Computed values

Within HSE06 ΔSCF on r2SCAN+rVV10 geometries, an N atom (bonded to 2 C, and to Si of the surface) of intact adsorbed pyridine on dried amorphous SiO2, with strained, exposed Si and 1.4 free OH per nm² (coverage 0.69 per nm²) (remark: not checked against measurements; one small patch, and a learned potential made the glass; the surface is metastable, as it has a lower form) is found to have a core-level N 1s binding-energy shift (relative to N bonded to 2 C in gaseous pyridine) of 2.47 eV.
An N atom (bonded to 2 C) of intact adsorbed 1,2,4-triazole on OH-terminated amorphous HfO2 (6.7 OH nm⁻²) (coverage 0.84 per nm²) was studied in HSE06 ΔSCF on r2SCAN+rVV10 geometries (remark: not checked against measurements; one small patch, and a learned potential made the glass), where its core-level N 1s binding-energy shift (relative to N bonded to 2 C in gaseous triazole) equals -0.78 eV.
Within r2SCAN ΔSCF on r2SCAN+rVV10 geometries, an N atom (bonded to 2 C and Si, and to Si of the surface; one of 2 alike) of intact adsorbed SiH(NMe2)3 on clean (100) surface of silicon with p(2×2) ordering of buckled dimers (coverage 0.85 per nm²) (remark: not checked against measurements; at best metastable, as a reacted form is lower) is found to have a N 1s binding energy shift with respect to N bound to 2 C and one Si in gaseous tris(dimethylamino)silane of 2.18 eV, an initial-state N 1s CLS (ref.: N bonded to 2 C and Si in gas-phase TDMAS, SiH(NMe2)3) of 4.38 eV and a final-state (screening) part of the N 1s shift (relative to N bonded to 2 C and Si in gaseous SiH(NMe2)3) of -2.20 eV.
Sb substituting for Si in β-Si3N4 (charge -1, atom: N with 2 Si at 1.62 Å, 1.8 Å from the defect) was studied in PBEsol ΔSCF on r2SCAN geometries (remark: such values missed their lab check), where its nitrogen 1s core-electron binding energy minus its value at the same site in the defect-free lattice equals -2.92 eV and its N 1s core-level shift with respect to the site-averaged pristine bulk value equals -3.21 eV.